Compound & Symmetry & System & Method & Remark & Surface energy [J/m²] \\
\hline
orthorhombic Mg2Ir3Zn3 & Amm2, No. 38 & (010) slab, 5.9 Å film & DFT-LDA & doubtful: it includes the strain energy of another functional's geometry & 2.20 \\
tetragonal CaSc2Pd2 & P4/mbm, No. 127 & (100) slab, 7.8 Å film & r2SCAN+SOC & doubtful: it includes the strain energy of another functional's geometry & 1.14 \\
TaCo4Al5 & P4/mmm & (110) surface, 8.0 Å film & PET-OMat-S (machine-learned potential) & - & 2.04 \\
Ti2WGe2 & P4/mbm & (101) surface, 12.3 Å film & r2SCAN+SOC & doubtful: it includes the strain energy of another functional's geometry & 2.21 \\
Mg3Zn2In & P4/mmm & (110) surface, 4.6 Å film & DFT (PBEsol) & - & 0.75 \\
monoclinic TaNb2W8 & C2/m, No. 12 & (001) slab, 6.9 Å film & N12 & doubtful: it includes the strain energy of another functional's geometry & 3.76 \\
orthorhombic BiF2Cl & Cmcm, No. 63 & (001) slab, 3.6 Å film & vdW-DF3-opt1 & doubtful: it includes the strain energy of another functional's geometry & 0.41 \\
RhPdO2 & R-3m & (10-10) surface, 3.5 Å film & HISS & doubtful: it includes the strain energy of another functional's geometry & 2.11 \\
monoclinic CaAuInGa & C2/m, No. 12 & (100) slab, 15.6 Å film & HISS & doubtful: it includes the strain energy of another functional's geometry & 0.78 \\
monoclinic Pd4AuIn & C2/m, No. 12 & (100) slab, 4.2 Å film & r2SCAN+SOC & doubtful: it includes the strain energy of another functional's geometry & 1.62 \\
CaMgAgGa & F-43m & (110) surface, 7.3 Å film & r2SCAN+SOC & doubtful: it includes the strain energy of another functional's geometry & 0.76 \\
rhombohedral NiAgCu2 & R3m, No. 160 & (11-20) slab, 5.2 Å film & EAM (force field) & - & 1.41 \\
orthorhombic Ba5ZnIn2 & Pbam, No. 55 & (010) slab, 14.1 Å film & SevenNet-0 (machine-learned potential) & - & 0.07 \\
rhombohedral V3N2 & R-3c, No. 167 & (0001) slab, 4.7 Å film & DFT-LDA & doubtful: it includes the strain energy of another functional's geometry & 3.14 \\
tetragonal Ta3Nb4Mn & P4/mmm, No. 123 & (110) slab, 11.3 Å film & HISS & doubtful: it includes the strain energy of another functional's geometry & 2.71 \\
monoclinic Ni3Si4 & C2/m, No. 12 & (010) slab, 9.0 Å film & PET-OMat-S (machine-learned potential) & - & 1.59 \\
rhombohedral In3Ga2PSb4 & R3m, No. 160 & (11-20) slab, 6.6 Å film & MACE-MPA-0 (machine-learned potential) & - & 0.35 \\
monoclinic AgSn2Bi & P21/m, No. 11 & (010) slab, 13.0 Å film & WC & - & 0.70 \\
rhombohedral Cd3HgS2Se2 & R3m, No. 160 & (11-20) slab, 8.4 Å film & HSE12 & doubtful: it includes the strain energy of another functional's geometry & 0.30 \\
Mo5Pt4 & I4/mmm & (110) surface, 11.8 Å film & HISS & doubtful: it includes the strain energy of another functional's geometry & 2.33 \\
monoclinic La6GeSe5 & C2/m, No. 12 & (010) slab, 12.8 Å film & DFT (r2SCAN) & - & 0.87 \\
OII-HfO2 & - & (010) slab, 6.6 Å film & HISS+SOC & doubtful: it includes the strain energy of another functional's geometry & 0.88 \\
orthorhombic BaSr2Pd2 & Cmc21, No. 36 & (100) slab, 8.9 Å film & DFT-LDA & doubtful: it includes the strain energy of another functional's geometry & 0.85 \\
rhombohedral Sn2Ge3SeTe4 & R3m, No. 160 & (11-20) slab, 8.7 Å film & SCAN+rVV10 & doubtful: it includes the strain energy of another functional's geometry & 0.41 \\
monoclinic In4GaP2As3 & C2, No. 5 & (100) slab, 14.0 Å film & DFT (r2SCAN) & - & 0.94 \\
tetragonal LaAgOSe & P4/nmm, No. 129 & (100) slab, 6.1 Å film & DFT-LDA & doubtful: it includes the strain energy of another functional's geometry & 1.01 \\
TiTaCu & P4/nmm & (100) surface, 8.0 Å film & MACE-MPA-0 (machine-learned potential) & - & 2.04 \\
TiV2Cr & P4/mmm & (110) surface, 6.2 Å film & DFT (PBEsol) & - & 2.51 \\
monoclinic La3Co2Ga3 & C2/m, No. 12 & (010) slab, 8.7 Å film & hybrid DFT (HSE06) & doubtful: it includes the strain energy of another functional's geometry & 1.31 \\
monoclinic Cd3Zn2Te5 & Cm, No. 8 & (010) slab, 8.9 Å film & DFT (r2SCAN) & - & 0.27 \\
Hg3STe2 & Imm2 & (100) surface, 8.9 Å film & PET-OMat-S (machine-learned potential) & - & 0.09 \\
rhombohedral FeRh4Si2 & R-3m, No. 166 & (10-11) slab, 3.5 Å film & DFT (r2SCAN) & - & 2.07 \\